Simulation summary

crystal; symmetry; case; functional; remark; result
tetragonal Cd₂STe; I4̄2d; -; DFT-PBEsol; -; bulk elastic modulus 50 GPa
Lu2O2Se; P-3m1; (11-20) surface, 3.7 Å film; PBEsol+D3; -; electron affinity χ 2.71 eV
orthorhombic Ti₂Ru₃RhAl₂; Pmm2; -; r²SCAN+rVV10; -; DOS near EF (about ±0.4 eV) 0.330 states/eV per atom
orthorhombic SnGe₂Si₃N₈; Imm2; neutral Si monovacancy (4-fold site), 28-atom supercell, referenced to the pure elements; DFT (r2SCAN); doubtful: the cell, or its vacuum, may be too small for this result; formation energy 8.26 eV
rhombohedral InAu₂SbBi₂; R3m; -; hybrid DFT (HSE06); -; DOS near EF (about ±0.2 eV) 0.339 states/eV per atom
tetragonal CuZn₈(100) slab; I4/mmm; 8.0 Å thick; HSE12s; -; work function φ 4.13 eV
V5Si3; P63/mcm; As substituting for Si, 1 in 12; DFT (r2SCAN); -; "lattice parameter a 7.116 Å; c lattice constant 4.812 Å; doped-site bond distance d_avg, averaged over the 11 nearest neighbours 2.610 Å; volumetric strain based on volume per atom 0.491 %"
orthorhombic MoNi₂(001) slab; Cmcm; 4.2 Å thick; MS1; -; DOS near EF (about ±0.2 eV) 0.921 states/eV per atom